Computed values

trigonal NaCaScF<sub>6</sub> (sodium calcium scandium fluoride) in P3 (no spin) was studied in r2SCAN meta-GGA, where its theoretical band gap equals 7.0 eV. NiRb$_2$Te$_2$ in No. 71 was studied in r2SCAN meta-GGA, where its theoretical band gap equals 0.7 eV.